Calculations on Ag5SbS4 (Cmc21) with DFT-r2SCAN (remark: signs depend on the cell's orientation) yield a second harmonic generation (SHG) coefficient d$_{33}$ of -29.9 pm/V, a second harmonic generation (SHG) coefficient d$_{32}$ of -20.9 pm/V and a second harmonic generation (SHG) coefficient d$_{31}$ of -5.59 pm/V.

Calculations on conduction electrons in Sr$_{8}$P$_{5}$F (I$\bar{4}$) with r²SCAN + spin-orbit coupling yield a thermopower at 300 K for a doping level of 1e+18 cm⁻³ of -384 uV/K, a thermopower at 300 K for a doping level of 1e+19 cm⁻³ of -198 uV/K, a thermopower at 300 K for a doping level of 1e+20 cm⁻³ of -69 uV/K and a thermopower at 300 K for a doping level of 1e+21 cm⁻³ of -20 uV/K.

Calculations on Sn$_{5}$S$_{6}$ (C2/m) with r²SCAN+rVV10 yield an electronic density of states N(E$_{F}$) with SO coupling of 0.31 per eV per atom.

Calculations on valence-band holes in Li$_{3}$SmBi$_{2}$ (P$\bar{3}$m1) with r²SCAN + spin-orbit coupling (remark: The undoped crystal's own electrons and holes change the coefficient by 10 μV/K or more up to 10²⁰ per cm³ at 300 K, up to 10²⁰ at 600 K and up to 10²⁰ at 900 K, and the second set's often at heavier doping and lower temperature too. Those values, of which some even have their sign reversed, hang on the overlap, and on giving electrons and holes the same relaxation time. r2SCAN can close a real gap. In the DFT code and without spin-orbit coupling, HSE06 gives these bands no gap) yield a thermopower at 600 K for a doping level of 1e+18 cm⁻³ of -22 uV/K, a thermopower at 600 K for a doping level of 1e+19 cm⁻³ of -21 uV/K, a thermopower at 600 K for a doping level of 1e+20 cm⁻³ of -10 uV/K and a thermopower at 600 K for a doping level of 1e+21 cm⁻³ of 31 uV/K.

Calculations on GeSiAsP (P3m1) (at 600 kelvin) with r²SCAN+rVV10 yield an a-axis phonon thermal conductivity κ$_{ph}$ of 27 W/mK, a lattice thermal conductivity along [010] of 27 W/mK and a κ$_{L}$,c of 2.1 W/mK.

Calculations on Mg$_{5}$Te$_{4}$S (P3m1) with r²SCAN+rVV10 and r²SCAN (remark: signs depend on the cell's orientation) yield a piezo constant e15 of 0.12 C m⁻², a piezo constant e22 of -0.07 C m⁻², a piezo constant e31 of 0.14 C m⁻² and a piezo constant e33 of -0.41 C m⁻².

Calculations on PbO$_{2}$ (Pnma) with DFT-r2SCAN yield a first moment of the normalized lead partial phonon density of states of 125 1/cm and a first moment of the normalized oxygen partial phonon density of states of 389 1/cm.

With r²SCAN+U, we obtain for SrCo(SeO$_{4}$)$_{2}$ (R$\bar{3}$) an rms thermal displacement of Sr atoms parallel to c at 298 K of 0.134 Å, a root-mean-square displacement of strontium perpendicular to the c axis at 298 K of 0.121 Å, an rms thermal displacement of Co atoms parallel to c at 298 K of 0.098 Å, a root-mean-square displacement of cobalt perpendicular to the c axis at 298 K of 0.080 Å, an rms thermal displacement of Se atoms parallel to c at 298 K of 0.089 Å and a root-mean-square displacement of selenium perpendicular to the c axis at 298 K of 0.078 Å.

Calculations on CaSb2Te4 (R-3m) with r²SCAN+rVV10 yield an rms thermal displacement of Ca atoms parallel to c at 298 K of 0.114 Å, a root-mean-square displacement of calcium perpendicular to the c axis at 298 K of 0.105 Å, an rms thermal displacement of Sb atoms parallel to c at 298 K of 0.136 Å, a root-mean-square displacement of antimony perpendicular to the c axis at 298 K of 0.112 Å, an rms thermal displacement of Te atoms parallel to c at 298 K of 0.115 Å and a root-mean-square displacement of tellurium perpendicular to the c axis at 298 K of 0.102 Å.

With r²SCAN + spin-orbit coupling, we obtain for conduction electrons in ZnAl$_{2}$GeN$_{4}$ (I$\bar{4}$2m) a thermopower at 600 K for a doping level of 1e+18 cm⁻³ of -420 uV/K, a thermopower at 600 K for a doping level of 1e+19 cm⁻³ of -228 uV/K and a thermopower at 600 K for a doping level of 1e+20 cm⁻³ of -79 uV/K.

With DFT-r2SCAN, we obtain for HgZnS2 (P-4m2) a nearest-neighbour Zn–S distance of 2.35 Å and a nearest-neighbour Hg–S distance of 2.55 Å.

With r²SCAN+U, we obtain for SrCo$_{2}$(PO$_{4}$)$_{2}$ (P$\bar{1}$) (at 600 kelvin) a cutoff frequency for 50% of the phonon heat transport of 43 1/cm and a cutoff frequency for 90% of the phonon heat transport of 122 1/cm.